Computed values

S segregated at the Σ5 (210)[001] symmetric tilt grain boundary in fcc Ag (preferred segregation site, areal solute density 1/0.75 nm⁻²) was studied in r²SCAN, where its nearest Ag neighbour distance from the S solute equals 2.58 Å, its atoms-in-molecules (AIM) charge of the S solute atom equals -0.70 e and its Voronoi atomic volume of segregated S equals 17.7 Å3.